Computed values

[ωB97M(2)//PBE0-D3(BJ)] gas-phase reaction ZrCp2(NH2)2 → ZrCp2(NH2) + NH2 (remark: not checked against measurements): ΔH_diss(298 K) of the bond = 339.9 kJ mol⁻¹
[PBE0-D3(BJ)] gas-phase reaction Pt(PF3)2 → Pt(PF3) + PF3 (remark: not checked against measurements): ΔH_diss(298 K) of the bond = 185.2 kJ mol⁻¹, ΔS(298 K, 1 bar) for the reaction = 146 J/(mol K)